Simulation summary

YTaC$_2$ (Pnma)
functional: r2SCAN
ε″ (interband, 0.5 eV): 26
ε″ (interband, 0.75 eV): 20
ε″ (interband, 1 eV): 16
ε″ (interband, 1.25 eV): 17
ε″ (interband, 1.5 eV): 16
ε″ (interband, 2 eV): 16

PtAgAu (C2/m)
functional: r2SCAN
ε″ (interband, 3 eV): 11
ε″ (interband, 5 eV): 4.9

CrFeRh$_2$ (I$\bar{4}$m2)
functional: r2SCAN
ε″ (interband, 3 eV): 25
ε″ (interband, 5 eV): 6.6

ZrPt$_2$Cu (Pmmn)
functional: r2SCAN
ε″ (interband, 0.5 eV): 22
ε″ (interband, 0.75 eV): 28
ε″ (interband, 1 eV): 22
ε″ (interband, 1.25 eV): 19
ε″ (interband, 1.5 eV): 22
ε″ (interband, 2 eV): 23

RhIr$_2$Pt (R3m)
functional: r2SCAN
ε″ (interband, 0.5 eV): 228
ε″ (interband, 0.75 eV): 130
ε″ (interband, 1 eV): 68
ε″ (interband, 1.25 eV): 48
ε″ (interband, 1.5 eV): 38
ε″ (interband, 2 eV): 31

ScMgNb (P4/nmm)
functional: r2SCAN
ε″ (interband, 3 eV): 15
ε″ (interband, 5 eV): 6.6

Zr$_3$Pt$_2$CuAl$_3$ (P$\bar{6}$2m)
functional: r2SCAN
ε″ (interband, 3 eV): 12
ε″ (interband, 5 eV): 11

TaWIr$_6$ (P4/mmm)
functional: r2SCAN
ε″ (interband, 3 eV): 34
ε″ (interband, 5 eV): 15

CeIr3B2 (P6/mmm)
functional: r2SCAN
ε″ (interband, 0.5 eV): 28
ε″ (interband, 0.75 eV): 21
ε″ (interband, 1 eV): 29
ε″ (interband, 1.25 eV): 33
ε″ (interband, 1.5 eV): 30
ε″ (interband, 2 eV): 28

Y$_4$Mg$_2$C (Cmmm)
functional: r2SCAN
ε″ (interband, 3 eV): 11
ε″ (interband, 5 eV): 4.5

AgSb (P$\bar{1}$)
functional: r2SCAN
ε″ (interband, 3 eV): 16
ε″ (interband, 5 eV): 5.3

SrRh4Sn2 (P42/mnm)
functional: r2SCAN
ε″ (interband, 3 eV): 14
ε″ (interband, 5 eV): 5.1

HfIr$_2$Pd (P4/mmm)
functional: r2SCAN
ε″ (interband, 0.5 eV): 28
ε″ (interband, 0.75 eV): 45
ε″ (interband, 1 eV): 39
ε″ (interband, 1.25 eV): 24
ε″ (interband, 1.5 eV): 25
ε″ (interband, 2 eV): 17

La$_3$NiGa$_5$ (P$\bar{6}$2m)
functional: r2SCAN
ε″ (interband, 3 eV): 16
ε″ (interband, 5 eV): 7.0

ScNi$_6$Ge$_6$ (Immm)
functional: r2SCAN
ε″ (interband, 3 eV): 13
ε″ (interband, 5 eV): 13

LaY$_3$Sb$_4$ (Cmmm)
functional: r2SCAN+rVV10
ε″ (interband, 0.5 eV): 1.2
ε″ (interband, 0.75 eV): 2.7
ε″ (interband, 1 eV): 11
ε″ (interband, 1.25 eV): 15
ε″ (interband, 1.5 eV): 13
ε″ (interband, 2 eV): 11